[r2SCAN+rVV10] bare Cu2O(111), surface Cu atom (bonded to O, and to 2 C of the adsorbate; 0.4 Å below the adsorbate-free surface's top heavy atom) beside intact adsorbed Ru(EtCp)2, coverage 0.81 per nm² (remark: another termination may be more stable; the surface is metastable, as it has a lower form): bond length Cu-O = 1.88 Å, shortest bond length Cu-C (to the adsorbate) = 2.11 Å, longest bond length Cu-C (to the adsorbate) = 2.12 Å